First-principles data

At the B3LYP-D4/C-PCM with no outer waters level, C2H8N2 dissolved in water (singlet; ligand, in any protonation state: ethylenediamine) shows a maximum harmonic vibrational wavenumber of 3556 1/cm.
According to HSE06, an interstitial atom of S sitting inside the free-standing TiS3 monolayer (remark: the same atoms are lower as another defect; such sites, shapes and spins missed their lab check) has a N_↑ − N_↓ (q = +2) of 0.0 μB, a N_↑ − N_↓ (q = +1) of 1 μB and a N_↑ − N_↓ (q = 0) of 0.0 μB.
According to rev-vdW-DF2, an ordered monolayer of the sulfonic acid C12H26O3S (R-SO3H → RSO3* + ½ H2, R = dodecyl) on (100) face of bare copper (5.26 molecules per nm², 2 per cell) has a total number of gauche linkages in the tails of 0 per cell, a mean number of surface anchoring bonds of 3 per molecule and an average O–Cu bond length (molecule–surface) of 2.10 Å.
According to r²SCAN-D4//PBE0-D3(BJ), the gas-phase reaction WOBr → WBr + O (remark: not checked against measurements) has a ΔH_298K of reaction of 731.0 kJ/mol.
According to HSE06, a gallium–manganese defect pair (Ga_Si–Mn_i) in Si (in its lowest form at each charge) has a minimum principal component of the elastic dipole tensor, charge state +1, Fermi level at the valence band maximum (positive for expansion) of 7.4 eV, a middle eigenvalue of the elastic dipole tensor, charge state +1, EF at the valence band maximum (positive for lattice expansion) of 7.4 eV and a P_max(q = +1, EF = E_VBM), largest eigenvalue of the elastic dipole tensor (positive = expansion) of 8.9 eV.
According to HSE06 on r²SCAN geometries, an In atom (bonded to 5 O; 3.98 Å from the defect) at an O vacancy holding one H (charge -1; as H on metal; the missing O was bonded to 1 In and 3 Zn; nearest metals In at 1.9 Å, Zn at 1.9 Å, Zn at 2.3 Å, Zn at 2.4 Å and Zn at 3.6 Å) in amorphous In-Zn-O with In:Zn = 1:2 (remark: such values missed their lab check, which had only other elements; a learned potential made the glass; it may ionize in a larger cell; metals trap two of the electrons, and in HSE06 such forms are almost never as stable as charge +1) has an indium-115 quadrupolar coupling C_Q of -191 MHz.
According to dielectric-dependent range-separated hybrid r²SCAN, In_B in free-standing monolayer h-BN (remark: the electrons may not be bound; the conduction band edge is a weakly bound state; such values missed their lab check) has a (-/2-) CTL below the CBM of 0.18 eV.
According to transition-state theory on rev-vdW-DF2//r²SCAN+rVV10, the reaction MoO2(acac)2 → MoO(acac)2* + O* (MoO2(acac)2 = bis(acetylacetonato)dioxomolybdenum) at a full inhibitor layer of bis(dimethylamino)dimethylsilane (bound by SiMe2(NMe2)2 → SiC6H17N2* + ½ H2; 2.0 per nm²) on bare molybdenum(110) (1.54 nm² cell, gas at 10 Pa) (remark: not checked against measurements; from a constrained structure, not a true saddle; the adsorbed precursor is ionized, so this holds only at about one per cell; the inhibitors move aside, over an unknown barrier; the rate leaves out the wait in a deeper state, so may be far too fast; the top may be a constrained point on the way into the layer; with estimated vibrations) has a log10(k/s⁻¹) from the adsorbed state at 250 °C of -1.7.
At the RPBE level, [1-210] symmetric tilt grain boundary with (30-31) boundary plane in hcp Ru (remark: the same calculation in r2SCAN missed its lab check; a lower structure may exist; may depend on the cell's size) shows a σGB (grain boundary energy) of 1.577 J/m².
At the ωB97M-V/SMD//B3LYP-D4 level, the fourth transition state in the aqueous cleavage of the Si-Sn bond of SiF3-SnH3 (a cluster model of SiGeSn) by water (3 further explicit waters, in pure water, associative path; at this point: H transfer) shows a net atomic charge of the silicon centre from intrinsic atomic orbitals of 2.13 e and an IAO partial charge of the leaving tin atom of 0.08 e.
At the r²SCAN with spin–orbit coupling + Boltzmann transport with a constant mean free path level, In1 La2 Pd2 [P4/mbm, no. 127] (r2SCAN structure) (remark: not checked against measurements) shows a transverse ordinary magnetoresistance Δρ/ρ0 (three-axis mean, B × mean free path = 100 T·nm) of 4.1 %, a transverse ordinary magnetoresistance Δρ/ρ0 (three-axis mean, B × mean free path = 1000 T·nm) of 87 %, a longitudinal orbital magnetoresistance Δρ/ρ at Bℓ = 100 T nm, averaged over three axes of 1.5 % and a longitudinal orbital magnetoresistance Δρ/ρ at Bℓ = 1000 T nm, averaged over three axes of 21 %.
At the HSE06 on r²SCAN geometries level, the 4H polytype of SiC (P6₃mc) in which gallium occupies 1.56% of the carbon sites (7.6×10²⁰ dopants per cm³) (periodic array of neutral dopants, site beside 4 Si (hexagonal), at the undoped r2SCAN lattice, site symmetry 3m, no spin-orbit coupling) (remark: not checked against measurements; another form is close in energy, and other methods may prefer it) shows a calculated average energy above Ev of the dopant-induced gap band in the majority-spin channel of 0.83 eV, a calculated lower edge of the spin-up (majority) impurity band in the bandgap relative to EV of 0.57 eV, a calculated majority-spin in-gap impurity band maximum above the valence band edge of 1.09 eV, a majority-spin in-gap impurity band (IB) filling factor of 100 %, a Ga site-projected character of the majority-spin impurity band (IB) within the bandgap of 30 % and a fraction of the majority-spin in-gap impurity band localized on the nearest neighbors of Ga of 24 %.
At the r²SCAN+rVV10 level, a gain peak (mostly the antisymmetric C-H stretch of CH3 bonded to Si) in the infrared difference spectrum (after less before, reacting groups only, field normal to the surface, 20 cm-1 line width) of the step SiMe3(NMe2) → SiMe3* + NMe2* on bare AlN(10-10) (0.9 nm² cell) (remark: not checked against measurements; the product may have lower forms) shows a gain in integrated IR intensity per cell, taken as that of one line of matching height of 2.6 km/mol.
At the HSE06 level, substitutional ruthenium on the aluminum site (RuAl) in Al3 N4 Y1 [Cm, no. 8] (an ordered alloy, on the 2a site with 4 N neighbours at a mean 1.95 Å, with the pure elements as reservoirs) (remark: a hybrid suits this metal reservoir poorly; not checked against measurements) shows a defect formation energy at the valence band maximum (q = -1) of 7.48 eV and a defect formation energy at the valence band maximum (q = -2) of 10.88 eV.
According to PBE0-D3(BJ)/SMD//B3LYP-D4, the aqueous cleavage of the Ge-Ge bond of GeH2(GeH3)-GeH3 (a cluster model of germanium) by F⁻ with NH4⁺ (3 further explicit waters, etchant at 1 mol/L, its parts already together, direct path with no adduct) (remark: this method missed its lab check; the change with temperature is unreliable; ωB97M-V's barriers for Ge and SiGe are far above those from measured etch rates) has a log₁₀(k_TST/s⁻¹) per bond (80 °C, [preassociated etchant] = 1 M) of -11.9.
According to r2SCAN, layered hexagonal ZnO doped with 33.3 cat% Mg, held flat (clamped to the wurtzite phase's (0001) plane at 0% biaxial strain, one quasi-random Zn32Mg16O48 cell) (remark: not checked against measurements) has a film energy relative to the wurtzite-type film of 204.1 meV per formula unit.
At the HSE06 level, interstitial zinc (Zn_i) in B3 AlP (remark: a lower state may be missing; may be too deep; a charge may not be stable; a less sure level; this method missed its lab check) shows a (2+/+) CTL above the VBM of 1.69 eV, a (2+/+) CTL below the CBM of 0.60 eV, a (+/0) CTL above the VBM of 1.84 eV and a donor ionization energy (+/0) of 0.44 eV.
According to HSE06 on r²SCAN geometries, an O atom (bonded to 2 In and 2 Zn; 2.80 Å from the defect) at interstitial H (charge -1; as H on metal; nearest metals Zn at 1.7 Å, In at 1.8 Å, Zn at 2.5 Å, In at 2.8 Å and Zn at 3.3 Å) in amorphous In-Zn-O with In:Zn = 1:1 (remark: such values missed their lab check; a learned potential made the glass; usually not the lowest form at this charge; the sign means little, as η is near 1) has a ¹⁷O quadrupole coupling constant (C_Q) of -3.53 MHz.
According to HSE06 on r²SCAN geometries, a Ga atom (bonded to 4 O; 2.99 Å from the defect) at an O vacancy (charge +2; the missing O was bonded to 2 In and 1 Ga; nearest metals In at 2.5 Å, Ga at 3.0 Å, In at 3.0 Å, Zn at 3.1 Å and In at 3.3 Å) in amorphous InGaZnO4 with a low mass density of 5.53 g cm⁻³ (remark: such values missed their lab check; a learned potential made the glass) has a nuclear quadrupole coupling constant C_Q of ⁷¹Ga of -28.3 MHz.
At the PBEsol level, the CsCl-type NiAl(110) / about 10 Å of melt-quenched Ta3SiN2 / CsCl-type NiAl(110) junction (the lowest in energy of 3 small samples, listed from the bottom up, close-packed rows parallel) (remark: the same calculation in r2SCAN missed its lab check; a learned potential made the glass) shows a W_sep,rigid at the weakest cut of 3.72 J/m², a relaxed separation work at the cut weakest under rigid separation of 2.95 J/m², a rigid work of separation (between the lower NiAl and the Ta3SiN2) of 3.87 J/m² and a rigid work of separation (between the Ta3SiN2 and the upper NiAl) of 4.13 J/m².
At the r²SCAN-D4//ωB97X-D3(BJ) level, gaseous GeEt3Cl (name: chlorotriethylgermane) (remark: not checked against measurements; the ion is at best metastable) shows an anion vertical electron detachment energy (VEDE) of 1.94 eV.
According to PBEsol, wurtzite-structure Zn0.67Mg0.33O with 8.33% of its cation sites occupied by Be (stress-free, one quasi-random Zn28Mg16Be4O48 cell) (remark: not checked against measurements) has an a-axis lattice constant of 3.201 Å and a cell length c of 5.102 Å.
At the scalar-relativistic r²SCAN level, a neutral Co atom interacting with a neutral Kr atom in vacuum (lowest electronic state found, positive if the Kr end is positive) shows a μ(R = 0.6 Å) of -1.18 D, a μ(R = 0.7 Å) of -0.82 D, a μ(R = 0.8 Å) of 1.89 D, a μ(R = 0.9 Å) of 0.63 D, a μ(R = 1 Å) of -0.32 D and a μ(R = 1.1 Å) of -0.81 D.
At the HSE06 on r²SCAN geometries level, an O atom (bonded to 4 Zn; to 3 Zn without the defect; 2.49 Å from the defect) at interstitial H (charge -1; as H on metal; nearest metals Zn at 1.8 Å, In at 1.9 Å, Zn at 2.8 Å, Ga at 3.0 Å and Zn at 3.2 Å) in non-crystalline In–Ga–Zn oxide with [In]:[Ga]:[Zn] = 1:2:1 (remark: such values missed their lab check; a learned potential made the glass; usually not the lowest form at this charge; includes a lasting rearrangement of the glass) shows a ¹⁷O quadrupole coupling constant (C_Q) of 2.06 MHz.